compound & space group & case & experiment & functional & remark & formation energy [eV per atom] \\
\hline
ScTa2Ru & Immm & - & - & DFT-HSE06 & doubtful: it includes the strain energy of another functional's geometry & -0.4 \\
Nb-W compound Nb$_{3}$W$_{13}$ & Amm2 & - & - & SG4 & doubtful: it includes the strain energy of another functional's geometry & 0.0 \\
Lu-Li-Ag compound LuLi$_{3}$Ag$_{2}$ & C2/m & - & - & SOGGA & - & -0.1 \\
F6NaRhSr & P312, #149 & - & - & DFT-r2SCAN & - & -2.9 \\
Re6Fe6Al3Ga & Fmm2 & - & - & DFT-PBEsol & - & 0.0 \\
Al$_{2}$Ga$_{4}$Ag$_{6}$Se$_{9}$S$_{3}$ & P1 & - & - & PET-OMat-S+D3(BJ) (machine-learned potential) & - & -0.5 \\
Y4Ir2Pd & R-3m & - & - & rMS-RPBEl & doubtful: it includes the strain energy of another functional's geometry & -0.8 \\
ordered Nb$_{2}$Te$_{0.5}$S$_{2.5}$ & Cm & - & - & DFT-r2SCAN & doubtful: it includes the strain energy of another functional's geometry & -1.1 \\
Sc3AsS2 & P-3m1 & - & - & DFT-PBEsol & - & -1.8 \\
ordered W$_{0.4}$Mo$_{0.6}$S$_{2}$ & Cm & - & - & rVV10 & - & -0.9 \\
Ni3B & Cmcm & - & Ni3B (orthorhombic, Pnma): formation enthalpy -88.9 kJ/mol, or -0.23 eV/atom (298 K) & SevenNet-l3i5 (machine-learned potential) & - & -0.3 \\
Ag$_{3}$Ca$_{3}$PSb$_{2}$ & P$\bar{6}$2m & - & - & BEEF-vdW & - & -0.7 \\
PbCd3Se2S2 & Cm & - & - & DFT-HSE06 & - & -0.7 \\
Zn$_{2}$BaSi$_{2}$O$_{7}$ & Cmcm & - & - & DFT (LDA) & doubtful: it includes the strain energy of another functional's geometry & -2.8 \\
Sn$_{2}$VS$_{2}$Se$_{4}$ & Cm & two-dimensional structure, layer count 1 & - & rVV10 & - & -0.3 \\
cesium potassium cadmium phosphide Cs$_{2}$K$_{2}$CdP$_{2}$ & R$\bar{3}$m & - & - & MS2 & doubtful: it includes the strain energy of another functional's geometry & -0.4 \\
Pb$_{11}$SnAgCuNi$_{6}$ & Pm & - & - & SOGGA & doubtful: it includes the strain energy of another functional's geometry & 0.1 \\
MgZrIrAl & F-43m & - & - & DFT-PBEsol & - & -0.7 \\
Ba2Pb2HfZr3O12 & P-4m2 & - & - & DFT-r2SCAN & - & -3.1 \\
rubidium nickel hydride Rb$_{2}$NiH$_{4}$ & I4/mmm & - & - & DFT-r2SCAN & - & -0.2 \\
Sc$_{2}$GeN & P6$_{3}$/mmc & - & - & PET-OMat-S (machine-learned potential) & - & -1.3 \\
magnesium vanadium oxide MgVO$_{3}$ & Cmcm & - & - & rMS-RPBEl & doubtful: it includes the strain energy of another functional's geometry & -2.5 \\
Fe-Ni compound FeNi$_{6}$ & I4/mmm & - & - & DFT-PBEsol & - & 0.0 \\
magnesium zirconium oxide Mg$_{2}$ZrO$_{4}$ & C2/m & - & - & DFT-HSE06 & - & -3.1 \\
YScZr6Cu4 & I4mm & - & - & BLYP & doubtful: it includes the strain energy of another functional's geometry & -0.1 \\
strontium lanthanum telluride SrLa$_{4}$Te$_{5}$ & I4/mmm & - & - & MACE-MPA-0 (machine-learned potential) & - & -1.6 \\
Zr2Al2Si2C5 & R-3m & - & - & DFT-r2SCAN & - & -0.4 \\
Ge$_{3}$Si$_{4}$C$_{3}$ & Cm & - & - & DFT (LDA) & doubtful: it includes the strain energy of another functional's geometry & 0.3 \\
mercury sulfide HgS & Pmmn & - & HgS (P3121): formation enthalpy -58.2 kJ/mol (298 K, red form) & PET-OMat-S (machine-learned potential) & - & -0.1 \\
BaSrMgS2I2 & I4mm & - & - & MACE-MPA-0 (machine-learned potential) & - & -1.8 \\
Al4TeS3 & Pm-3m & - & - & MS2 & doubtful: it includes the strain energy of another functional's geometry & -0.4 \\
Ti2Co3NiSiGe3 & P1 & - & - & DFT-r2SCAN & - & -0.3 \\